Calculated properties

compound  symmetry  case  method  remark  calculated band gap [eV]  measured
cubic Ba$_{2}$SnTiO$_{6}$  #225  +2% (001) biaxial strain  DFT (LDA)  -  2.36  -
rhombohedral InAlS$_{3}$  #161  +1.5% [11$\bar{2}$0]/[0001] shear strain  HSE06@PBE  -  2.32  -
Li3ZnSn  R3m  -  DFT-PBEsol  -  0.00  -
vacancy-ordered double perovskite Cs$_{2}$SnI$_{6}$  -  +0.5% (110) biaxial strain  DFT-PBE  -  0.27  -
In4AsP3  P1  Cm order with 42% unlike pairs  DFT-PBEsol  doubtful: the gap is so narrow that the bands may be crossed or inverted  0.13  -
orthorhombic RuMnSe$_{4}$  #65  -  DFT-r2SCAN  -  0.00  -
orthorhombic GeZnO$_{2}$  #31  -  PBE0@PBE  -  3.65  -
tetragonal SrZrO$_{3}$  -  +1.6% [001] uniaxial strain  GLLB-SC  -  6.68  -
cubic BaTiO3  Pm-3m  +1.2% biaxial strain in the (111) plane  PBE+U  -  1.90  unstrained BaTiO3 (Pm-3m): band gap 3.41 eV (thermal gap from high-temperature equilibrium conductivity (above 600 C), conductivity minimum vs PO2)
orthorhombic KBiHf$_{2}$O$_{6}$  #25  -1.5% [010] uniaxial strain  DFT-PBE  -  3.28  -
La4LuSc3O12  P-1  -1% uniaxial strain along [001]  DFT-HSE06  -  5.83  -
orthorhombic ordered InP$_{0.5}$As$_{0.5}$  #31  +1.5% [010]/[001] shear strain  DFT-HSE06  -  0.91  -
cubic antiperovskite Na$_{3}$OCl  -  -1% (111) biaxial strain  GW (G₀W₀@PBEsol)  -  4.17  -
InAlO3  Cc  -  PBE+D3  -  2.18  -
orthorhombic HfGeO$_{4}$  #65  -  DFT-HSE06  -  3.16  -
ordered WS$_{0.5}$Se$_{1.5}$  -  sheet, +2% in-plane uniaxial strain perpendicular to the shortest lattice vector  DFT-r2SCAN  -  1.59  -
RhPtCu6  P-6m2  +2% biaxial strain in the (10-10) plane, other dimensions held  DFT-PBE  -  0.00  -
trigonal Cd$_{2}$MgS$_{2}$Se  #156  -  MS2  -  1.39  -
monoclinic Y$_{6}$ScInN$_{8}$  #10  +0.5% (001) biaxial strain  WC  -  0.45  -
rhombohedral SrPbS$_{3}$  #160  -  DFT-PBEsol  -  0.00  -
monoclinic Ge$_{2}$SiN$_{4}$  #11  ε = +2% along [100], all other strain components zero  HSE06@PBE  -  4.02  -
ScSbSeTe2  P21/m  -  PBE+D3(BJ)  -  0.62  -
rock-salt AgBr  Fm-3m  -  PBE+D3  -  0.67  band gap 2.7 eV (indirect)
tetragonal HfCrFe$_{2}$  #123  -1.2% [001] uniaxial strain  DFT-PBE  -  0.00  -